Simulation summary

compound  symmetry  method  result
monoclinic Rb2BiNpSe4  P2/m, No. 10  r²SCAN+rVV10  field gradient Vzz (Bi) -6.42 ×10²¹ V/m²; field gradient's asymmetry (Bi) 0.95; quadrupole coupling size (Bi) 65.6 MHz; highest NQR line (Bi) 10.1 MHz
monoclinic FrTl5Br6  C2/m, No. 12  r²SCAN+rVV10  field gradient Vzz (Fr) -6.53 ×10²¹ V/m²; field gradient's asymmetry (Fr) 0.29
trigonal Mg3RhCu2  P-3m1, No. 164  DFT (r2SCAN)  field gradient Vzz (Rh) -2.07 ×10²¹ V/m²; field gradient's asymmetry (Rh) 0.00; field gradient Vzz (Cu) 0.43 ×10²¹ V/m²; field gradient's asymmetry (Cu) 0.00; quadrupole coupling size (Cu) 2.30 MHz; highest NQR line (Cu) 1.15 MHz
tetragonal Rb7O2Br3  I4/mmm, No. 139  r²SCAN+rVV10  field gradient Vzz (O) 0.68 ×10²¹ V/m²; field gradient's asymmetry (O) 0.00; quadrupole coupling size (O) 0.422 MHz; highest NQR line (O) 0.127 MHz
Ca2YVO6  P21/c  DFT (r2SCAN)  field gradient Vzz (Ca) -2.46 ×10²¹ V/m²; field gradient's asymmetry (Ca) 0.49; quadrupole coupling size (Ca) 2.43 MHz; highest NQR line (Ca) 0.508 MHz; field gradient Vzz (Y) 2.36 ×10²¹ V/m²; field gradient's asymmetry (Y) 0.85
cubic Li5InCl8  F-43m, No. 216  DFT (r2SCAN)  field gradient Vzz (In) 0.00 ×10²¹ V/m²
FeInO3  Pnma  r²SCAN+U  field gradient Vzz (Fe) 3.74 ×10²¹ V/m²; field gradient's asymmetry (Fe) 0.40; field gradient Vzz (In) -9.46 ×10²¹ V/m²; field gradient's asymmetry (In) 0.73; quadrupole coupling size (In) 177 MHz; highest NQR line (In) 28.1 MHz
orthorhombic Fr2Zn3S4  Ibam, No. 72  r²SCAN+rVV10  field gradient Vzz (Fr) -10.3 ×10²¹ V/m²; field gradient's asymmetry (Fr) 0.61; field gradient Vzz (S) 3.92 ×10²¹ V/m²; field gradient's asymmetry (S) 0.60; quadrupole coupling size (S) 6.58 MHz; highest NQR line (S) 3.48 MHz
triclinic C2H9N4O4PS  P-1, No. 2  r²SCAN+rVV10  field gradient Vzz (P) -3.10 ×10²¹ V/m²; field gradient's asymmetry (P) 0.74; field gradient Vzz (S) 21.4 ×10²¹ V/m²; field gradient's asymmetry (S) 0.59; quadrupole coupling size (S) 35.8 MHz; highest NQR line (S) 18.9 MHz
monoclinic YScRh  P21/m, No. 11  DFT (r2SCAN)  field gradient Vzz (Y) 1.93 ×10²¹ V/m²; field gradient's asymmetry (Y) 0.48; field gradient Vzz (Sc) -0.76 ×10²¹ V/m²; field gradient's asymmetry (Sc) 0.17; quadrupole coupling size (Sc) 4.06 MHz; highest NQR line (Sc) 0.866 MHz
Y2Cr2Co15  R-3m  DFT (r2SCAN)  field gradient Vzz (Y) 6.25 ×10²¹ V/m²; field gradient's asymmetry (Y) 0.00; field gradient Vzz (Cr) 5.55 ×10²¹ V/m²; field gradient's asymmetry (Cr) 0.00; quadrupole coupling size (Cr) 20.1 MHz; highest NQR line (Cr) 10.1 MHz
orthorhombic Sc3Mg2Hf2  Cmmm, No. 65  DFT (r2SCAN)  field gradient Vzz (Mg) -1.12 ×10²¹ V/m²; field gradient's asymmetry (Mg) 0.65; quadrupole coupling size (Mg) 5.39 MHz; highest NQR line (Mg) 1.51 MHz; field gradient Vzz (Hf) 9.06 ×10²¹ V/m²; field gradient's asymmetry (Hf) 0.79